HSE run on zinc-blende GaAs in F-43m, B on Ga's site next to Ga on As's site, charge -1, spin 1/2, about Cs symmetry finished: net unpaired spin on all arsenic atoms combined = 0.38 electrons, net unpaired spin on all boron atoms combined = 0.00 electrons, net unpaired spin on all gallium atoms combined = 0.63 electrons